Computed values

formula  symmetry  case  theory  quadrupole splitting (QS) at the Au site [mm/s]  electric field gradient Vzz at Au [×10²¹ V/m²]  EFG asymmetry (Au)
Au2Bi2Sb  R-3m  197Au Mössbauer spectroscopy  r2SCAN+rVV10  0.45  4.26  0.00